Calculated properties

Formula; Symmetry; Case; Theory; Result; measured
cubic intermetallic ZrAuIn; F4̄3m, cubic; -; r2SCAN meta-GGA; theoretical band gap 0.60 eV; -
BaTiS3; R-3m; -; r2SCAN meta-GGA; "density 4.05 g/cm³; energy above competing phases 19 meV/atom; cohesive energy 5.04 eV/atom"; -
monoclinic cesium cobalt oxide Cs₂CoO₃; C2/m, monoclinic; -; r2SCAN+rVV10; volume 21.2 Å³/atom; -
FePdCu; Imm2; -; r2SCAN meta-GGA; net magnetic moment 1.15 μB/atom; -
LiMnF3; Pm-3m; -; r2SCAN+U; formation energy -2.72 eV/atom; -
monoclinic lithium cobalt iron oxide LiCoFeO₃; C2/m, monoclinic; gap: HSE06, wavelength: 589, thickness: 500; r2SCAN+U; theoretical Kane energy of the transition across the least direct gap 0.00 eV; -
monoclinic magnesium niobium nitride Mg₂NbN₃; C2/m, monoclinic; -; HSE06 hybrid DFT; volume 10.3 Å³/atom; -
orthorhombic LuTeF; Pnma, orthorhombic; -; r2SCAN meta-GGA; electronic permittivity by r2SCAN 5.84; -
orthorhombic Na₂VBr₂Cl₂; Cmmm, orthorhombic; -; r2SCAN+U; "density 3.05 g/cm³; energy above competing phases 7 meV/atom"; -
M'-europium orthotantalate; -; U: 5, valence: 3; r2SCAN+U, with Eu³⁺ and U = 5 eV; "position of the highest filled 4f level by r2SCAN+U -3.4 eV; position of the lowest empty 4f level by r2SCAN+U 2.3 eV"; -
tetragonal iron rhodium nitride Fe₇RhN; I4̄m2, tetragonal; -; r2SCAN meta-GGA; "largest atomic moment 3.04 μB; magnetisation 2.29 T; size of the spin polarisation at Fermi level 14 %; lead of parallel spins over the best other order 137 meV per magnetic atom"; -
Ag4MgSnTe4; R-3m; -; HSEsol; theoretical band gap 0.75 eV; -
trigonal potassium lithium indium oxide K₂Li₃In₃O₇; P31m, trigonal; -; r2SCAN meta-GGA; formation energy -1.82 eV/atom; -
orthorhombic ferrous phosphate; Pbca, orthorhombic; -; r2SCAN+U; net magnetic moment 0.00 μB/atom; -
hexagonal osmium gallium boride Os₆GaB₃; P6₃/mmc, hexagonal; -; r2SCAN meta-GGA; volume 11.8 Å³/atom; -
hexagonal Rb₂SiI₆; P6₃mc, hexagonal; -; r2SCAN+rVV10; formation energy -0.88 eV/atom; -
tetragonal potassium lithium barium telluride KLi₂BaTe₄; I4mm, tetragonal; -; r2SCAN meta-GGA; volume 31.6 Å³/atom; -
monoclinic strontium zinc tungstate; C2/m, monoclinic; -; the Bethe-Salpeter equation (on r2SCAN's bands); "binding energy of the lowest singlet exciton by the Bethe-Salpeter equation 0.998 eV; height of the first bright exciton above the lowest singlet 148 meV; total oscillator strength of the first bright exciton 0.15 per nm³; best-polarised oscillator strength of the first bright exciton 0.5 per nm³; height of the lowest singlet exciton above the lowest triplet 352.0 meV"; -
monoclinic yttrium metaborate; Cc, monoclinic; -; r2SCAN meta-GGA; net magnetic moment 0.00 μB/atom; -
orthorhombic barium calcium zirconium oxide Ba₄CaZr₃O₁₁; Amm2, orthorhombic; -; r2SCAN meta-GGA; formation energy -3.37 eV/atom; -
monoclinic sodium iron selenide NaFeSe₂; C2/c, monoclinic; -; r2SCAN meta-GGA; net magnetic moment 0.00 μB/atom; -
triclinic C₅H₈O₄Se₂; P1, triclinic; -; r2SCAN+D4; formation energy -0.38 eV/atom; -
MAX-phase Zr₂GaC; -; -; r2SCAN meta-GGA; volume 17.0 Å³/atom; -
orthorhombic CuGe₄P₃; C222₁, orthorhombic; -; r2SCAN meta-GGA; volume 20.0 Å³/atom; -
tetragonal strontium titanium vanadium oxide Sr₃TiVO₇; I4mm, tetragonal; -; r2SCAN+U; "density 5.13 g/cm³; energy above competing phases -1 meV/atom"; -
tetragonal Mg₃B₂N₄; P4₂/mcm, tetragonal; -; r2SCAN meta-GGA; volume 14.8 Å³/atom; -
rhombohedral aluminum chromium oxide AlCrO₃; R32, rhombohedral; -; r2SCAN+U; "spin polarisation of a current along its best direction 0.0 %; largest altermagnetic splitting 0.00 eV; mean altermagnetic splitting 0.000 eV; lead of the best altermagnetic order over the best other -3.7 meV per magnetic atom"; -
orthorhombic nickel cobalt chloride NiCoCl₄; Imma, orthorhombic; -; r2SCAN+U; "largest atomic moment 2.68 μB; magnetisation 0.46 T; lead of parallel spins over the best other order 3 meV per magnetic atom"; -
LiNbO3-type lead nickelate; -; -; r2SCAN linear response, Monte Carlo; Néel temperature by linear response 239 K; -
BaYMn2O5; P4/nmm; -; HSE06 hybrid DFT; band gap by HSE06 0.83 eV; -
monoclinic sodium zinc nickel oxide Na₃ZnNi₄O₈; P2/m, monoclinic; -; r2SCAN meta-GGA; theoretical least direct gap 0.74 eV; -
orthorhombic antimony; Cmce, orthorhombic; -; r2SCAN+rVV10; formation energy 0.04 eV/atom; Sb (amorphous, IV, explosive): formation enthalpy = 2.54 kcal/mol (298 K, relative to crystalline Sb III)